First-principles data

- Hf2Co2Ir2ZnAl (P-4m2), 193Ir Mössbauer spectrum: DFT (r2SCAN) isomer shift (IS) at the Ir site relative to Ir metal 1.07 mm/s
- Fe1 O4 Os1 (I4$_{1}$md): r2SCAN+U per-atom electron population of the occupied Fe(3d) states 5.6, VBM-referenced center of mass of the occupied Fe 3d partial DOS -6.92 eV, per-atom electron population of the occupied Os(5d) states 5.3, VBM-referenced center of mass of the occupied Os 5d partial DOS -4.87 eV, per-atom electron population of the occupied O(2p) states 5.0, VBM-referenced center of mass of the occupied O 2p partial DOS -4.72 eV
- F6 Mn1 Sr1 (R-3m): r2SCAN+U avg. spin mag. moment per Mn (own + induced) 3 μ_B
- KNaPdCl6 (P312): r2SCAN+rVV10 electron effective mass 6.00 mₑ
- In1 Pd3 Pt1 (P-1): DFT (r2SCAN) ΔH$_{f}$ -0.4 eV per atom
- Ge2 Ru1 Sc1 (Pbam): DFT (r2SCAN) Ru–Ge nearest-neighbor distance 2.43 Å, nearest-neighbour Ge–Ge distance 2.49 Å, Sc–Ge nearest-neighbor distance 2.71 Å
- O12 Sc6 U1 (R-3): DFT (r2SCAN) hole eff. mass (ab plane) 4.2 mₑ, m$_{h}$* along c 2.1 mₑ
- Ac1 N2 Nb1 O1 (P4mm): r2SCAN shifted to the HSE06 gap long-wavelength index of refraction 3.16, ε$_{∞}$ 10.0, refractive index n (λ = 589 nm) 3.11, birefringence in the long-wavelength limit 0.885, birefringence (λ = 589 nm) 0.650, direct-transition absorption onset at α = 1 × 10⁴ cm⁻¹ 1.39 eV
- Hg1 In4 Te3 (Pmn2$_{1}$): r2SCAN+rVV10 per-atom electron population of the occupied Hg(5d) states 9.9, occupied Hg 5d band center relative to the Fermi level -7.43 eV, per-atom electron population of the occupied In(5s) states 1.5, occupied In 5s band center relative to the Fermi level -4.71 eV, per-atom electron population of the occupied In(5p) states 1.7, per-atom electron population of the occupied Te(5s) states 1.7
- Pd1 Pt2 Rh1 (P4/mmm): DFT (r2SCAN) Curie temperature (Tc) 425 K, magnetic transition temperature (MFA) 662 K, Θ$_{CW}$ 611 K, magnon bandwidth W 880 meV
- CuInZrSe2S (Cmcm): DFT (r2SCAN) atomic volume 22 Å³/atom
- F8 K2 Np1 Sr1 (Pmmm): r2SCAN+U calculated E$_{gap}$ 2.5 eV
- Mo1 Pd6 Pt2 (C2/m): DFT (r2SCAN) (remark: metallic, and in good metals electrons carry most of the heat) bulk-to-shear modulus ratio 2.72, speed of sound (longitudinal) 4.84 km s⁻¹, transverse sound velocity 2.41 km s⁻¹, average elastic wave velocity v$_{m}$ 2.70 km s⁻¹, characteristic Debye temperature Θ 326 K, amorphous limit of the lattice thermal conductivity 0.89 W/m-K
- Hf6 Mn1 Te2 (P-62m): DFT (r2SCAN) saturation magnetisation μ_0M_s 0.14 T, spin polarization of the density of states at the Fermi level 7 %
- Ca3 N8 Nb3 Ta1 (R-3m): hybrid DFT (HSE06) calculated E$_{g}$^SOC 0.00 eV
- Cr1 F8 Li2 Tl1 (Cmmm): hybrid DFT (HSE06) calculated E$_{gap}$ 3.5 eV
- K1 Np1 O6 Pb2 (C2/m): DFT (r2SCAN) ΔH$_{f}$ -2.0 eV per atom
- Ba1 Ni1 Zn11 (C2/m): DFT (r2SCAN) plasma frequency 4.80 eV, root-mean-square Fermi velocity 5.62 ×10⁵ m/s, resistivity–mean free path product (ρλ) 13.3 ×10⁻¹⁶ Ω m², minimum plasma energy ħω_p 4.33 eV, ω$_{p}$,max 5.51 eV, ρλ product along the best axis 10.7 ×10⁻¹⁶ Ω m²
- C$_{15}$H$_{13}$ClO$_{4}$ (P-1): r2SCAN with spin–orbit coupling magnitude of the valence-band spin splitting 0.00 meV, valence-band spin-splitting coefficient α 0.00 eV Å, conduction band spin-splitting energy 0.00 meV, spin-splitting strength α in the conduction band 0.00 eV Å
- Al3 Cu1 Pd2 (P4/mmm): DFT (r2SCAN) calculated E$_{gap}$ 0.0 eV
- Ag4 Sn4 Sr3 (Immm): DFT (r2SCAN) average partial charge on strontium by Bader partitioning 1.38 e, average partial charge on silver by Bader partitioning -0.44 e, average partial charge on tin by Bader partitioning -0.59 e
- Cu1 Mg30 O32 Sr1 (P4/mmm): r2SCAN+U absolute value of eQV_zz/h at the copper nucleus 130 MHz, Cu NQR frequency ν$_{NQR}$ (highest line) 65.2 MHz
- Co1 Ni2 Y1 (R-3m): DFT (r2SCAN) saturation magnetisation μ_0M_s 0.41 T, spin polarization of the density of states at the Fermi level -50 %
- VMo2Al (P42/mmc): DFT (r2SCAN) V$_{zz}$ at the V nucleus 3.50 ×10²¹ V/m², η of the EFG at V 0.00, absolute value of eQV_zz/h at the vanadium nucleus 4.40 MHz, V NQR frequency ν$_{NQR}$ (highest line) 0.944 MHz, V$_{zz}$ at the Mo nucleus 12.2 ×10²¹ V/m², η of the EFG at Mo 0.18